crystal & space group & theory & formation energy [eV atom⁻¹] \\
\hline
tetragonal YCuSn2 & P4/nmm & r²SCAN & -0.5 \\
LaPdO3 & Pnma & r2SCANh & -2.1 \\